Within r2SCAN+D3(BJ), ordered ZrS<sub>1.2</sub>Te<sub>0.8</sub> (space group P3m1, #156) is found to have a density of 4.948 g/cm³, a mean nearest-neighbour distance of 2.652 Å, a length of lattice vector a of 3.790 Å, a c lattice constant of 31.27 Å and a mean first-shell distance at the Zr site of 2.562 Å.

Within PBEsol, Ag<sub>4</sub>AlSnSb<sub>2</sub> (space group P-4m2, #115) is found to have a density of 8.379 g/cm³, a mean nearest-neighbour distance of 2.950 Å, a length of lattice vector a of 4.223 Å, a c lattice constant of 9.121 Å and an average Al-site bond length (12 nearest neighbors) of 3.028 Å.

BaSrScHfO<sub>6</sub> (space group F-43m, #216) was studied in r2SCAN, where its density equals 6.331 g/cm³, its mean nearest-neighbour distance equals 2.241 Å, its length of lattice vector a equals 8.297 Å and its average Hf-site bond length (6 nearest neighbors) equals 2.065 Å.

Rb<sub>2</sub>CaSn<sub>2</sub>Se<sub>4</sub> (space group C2/m, #12) was studied in HSE06, where its density equals 4.323 g/cm³, its mean nearest-neighbour distance equals 2.857 Å, its length of lattice vector a equals 17.85 Å, its b lattice parameter equals 4.213 Å, its c lattice constant equals 8.814 Å and its ∠(a, c) of the conventional cell equals 117.7 °.

YSeO<sub>3</sub>F (space group P-1, #2) was studied in PBEsol, where its density equals 4.074 g/cm³, its mean nearest-neighbour distance equals 1.865 Å, its length of lattice vector a equals 4.328 Å, its b lattice parameter equals 6.482 Å, its c lattice constant equals 6.927 Å and its average Y-site bond length (7 nearest neighbors) equals 2.273 Å.

Within HSE06+D3, C<sub>3</sub>H<sub>9</sub>ClPb (space group P2<sub>1</sub>/m, #11) (at p = 4 GPa) is found to have a density of 3.662 g/cm³, a mean nearest-neighbour distance of 1.265 Å and an average Pb-site bond length (3 nearest neighbors) of 2.183 Å.

Within r2SCAN, Ge7S5Se2 (space group C2/m) is found to have a density of 4.793 g/cm³, a mean nearest-neighbour distance of 2.659 Å, a length of lattice vector a of 16.86 Å, a b lattice parameter of 3.864 Å, a c lattice constant of 9.483 Å and a ∠(a, c) of the conventional cell of 112.0 °.

Cd5Be3S7Te (space group Cm) was studied in HSE06, where its density equals 4.507 g/cm³, its mean nearest-neighbour distance equals 2.273 Å, its length of lattice vector a equals 13.85 Å, its b lattice parameter equals 7.815 Å, its c lattice constant equals 6.408 Å and its ∠(a, c) of the conventional cell equals 90.59 °.

Bi12ZrO20 (space group I23) was studied in HSE06, where its density equals 8.916 g/cm³, its mean nearest-neighbour distance equals 2.067 Å, its length of lattice vector a equals 10.28 Å and its average Zr-site bond length (4 nearest neighbors) equals 1.971 Å.

MnFe<sub>7</sub> (space group Fm-3m, #225) was studied in r2SCAN, where its density equals 7.425 g/cm³, its mean nearest-neighbour distance equals 2.602 Å, its length of lattice vector a equals 7.361 Å and its average Mn-site bond length (12 nearest neighbors) equals 2.602 Å.

Ir2Cu4Al9 (space group P-3m1) was studied in r2SCAN, where its density equals 6.491 g/cm³, its mean nearest-neighbour distance equals 2.462 Å, its length of lattice vector a equals 4.155 Å, its c lattice constant equals 15.08 Å and its average Ir-site bond length (11 nearest neighbors) equals 2.618 Å.

PbHg<sub>4</sub>SeTe<sub>4</sub> (space group Imm2, #44) was studied in r2SCAN, where its density equals 7.283 g/cm³, its mean nearest-neighbour distance equals 2.813 Å, its length of lattice vector a equals 4.687 Å, its b lattice parameter equals 23.38 Å, its c lattice constant equals 6.654 Å and its average Pb-site bond length (4 nearest neighbors) equals 3.045 Å.

GeC<sub>2</sub>P<sub>4</sub> (space group Pn-3m, #224) was studied in r2SCAN, where its density equals 0.807 g/cm³, its mean nearest-neighbour distance equals 1.754 Å, its length of lattice vector a equals 9.681 Å and its mean first-shell distance at the P site equals 1.618 Å.

Within HSE06, ordered PbSe<sub>0.5</sub>Te<sub>0.5</sub> (space group Fd-3m, #227) is found to have a density of 8.097 g/cm³, a mean nearest-neighbour distance of 3.137 Å and a length of lattice vector a of 12.68 Å.

CsKNa2Cd4P4 (space group I4mm) was studied in r2SCAN, where its density equals 4.124 g/cm³, its mean nearest-neighbour distance equals 2.902 Å, its length of lattice vector a equals 6.201 Å, its c lattice constant equals 16.58 Å and its average Cd-site bond length (4 nearest neighbors) equals 2.723 Å.

RbPbTe<sub>2</sub> (space group I4/mcm, #140) was studied in r2SCAN, where its density equals 5.905 g/cm³, its mean nearest-neighbour distance equals 3.226 Å, its length of lattice vector a equals 8.961 Å, its c lattice constant equals 7.674 Å and its average Pb-site bond length (4 nearest neighbors) equals 3.037 Å.